Computed values

According to ωB97X-D3(BJ), gaseous Mo(CO)4(py)⁻ (doublet, anion of: tetracarbonyl(pyridine)molybdenum) has a zero-point energy of 3.343 eV.